LAK on r2SCAN geometries run on α-Ga2O3 (R-3c) with Ti/(Ti+Ga) = 6.25% (2.6×10²¹ cm⁻³), neutral dopant array, unrelaxed cell (undoped r2SCAN lattice), site symmetry 1, SOC off (remark: not checked against measurements; another form is close in energy, and other methods may prefer it) finished: computed mean position of the majority-spin Ti d level in the band gap with respect to the valence band top = 3.87 eV, computed minimum energy of the spin-majority Ti d level in the band gap, measured from the valence band maximum = 3.86 eV, computed E_top(Ti d, majority spin, in gap) − E_VBM = 3.88 eV, fractional occupation of the majority-spin Ti d level within the gap = 100 %, localisation on the Ti atom of the majority-spin in-gap Ti d band = 88 %
r²SCAN run on HfO2 (P42/nmc, No. 137), (1 0 0) facet, tetragonal structure, 17.9 Å slab, relaxed in the 1×1 cell, cut between atomic planes 1.79 Å apart, with Hf and O outermost on both sides, for the O atom 0.07 Å below the outermost atom (remark: may depend on the slab's thickness) finished: out-of-plane displacement Δz from the bulk site (positive outward) = 0.13 Å, magnitude of the lateral shift from the unrelaxed bulk position = 1.12 Å, QTAIM atomic charge = -1.32 e, minimum O-Hf distance = 2.026 Å